Simulation summary

BaYMnSe₄ (P1̄)
functional: r²SCAN
average spin moment per Mn atom including induced moments: 4.62 μB

V₂WMo (F4̄3m)
functional: r²SCAN
small-sphere absorption in water over the 400–700 nm range: 11 μm²/μm³
small-sphere absorption in water over the 700–1350 nm range: 4.4 μm²/μm³

HfSe₂S (P2₁/m)
functional: HSE
calculated energy band gap: 1.07 eV

TiIr₆Al₅ (Immm)
functional: r²SCAN
imaginary part of the interband dielectric function at 0.5 eV: 49
imaginary part of the interband dielectric function at 0.75 eV: 29
imaginary part of the interband dielectric function at 1 eV: 19
imaginary part of the interband dielectric function at 1.25 eV: 16
imaginary part of the interband dielectric function at 1.5 eV: 19
imaginary part of the interband dielectric function at 2 eV: 16

Mg₃Ni₉GeC₂ (P3̄m1)
functional: r²SCAN
small-sphere absorption in water over the 400–700 nm range: 24 μm²/μm³
small-sphere absorption in water over the 700–1350 nm range: 5.1 μm²/μm³

Cs6OBr4 (R-3c)
functional: r2SCAN+rVV10
ab-plane effective electron mass: 0.39 m0
effective electron mass in the c direction: 0.41 m0

ScTaIr₆ (P4/mmm)
functional: r²SCAN
ρλ figure of merit along the worst transport axis: 9.00 ×10⁻¹⁶ Ω m²

K4AuBrCl2 (P2/m)
functional: r2SCAN+rVV10
energy above the ground-state hull: 41 meV/atom
atomization energy per atom: 3.12 eV/atom
density: 3.20 g/cm^3
energy of formation including the spin-orbit interaction: -1.647 eV/atom

Ta₆Nb (R3̄)
functional: r²SCAN
average volume per atom: 18.1 Å³/atom

AgCo₂Te₄ (Fd3̄m)
functional: r²SCAN
free-carrier plasma energy without interband screening: 2.97 eV
lowest volume plasmon energy E_p: 17.35 eV
solar absorptance of an opaque sample: 53 %
luminous transmittance T_lum for a 10 nm thin film: 33 %
avg. Im ε_inter for λ from 800 to 2500 nm: 19

Ba₂AlSi (P2₁/m)
functional: r²SCAN
ρλ figure of merit along the worst transport axis: 176 ×10⁻¹⁶ Ω m²
transport spin polarisation: 36 %

NiPdGa (P4/nmm)
functional: r²SCAN
Bader volume averaged over Ni sites: 11.5 Å^3
Bader volume averaged over Pd sites: 17.1 Å^3
Bader volume averaged over Ga sites: 11.4 Å^3